DFT results

At the DFT-PBEsol level, TiN (P$\bar{6}$m2) shows a magnetic moment of 0.21 μB/atom.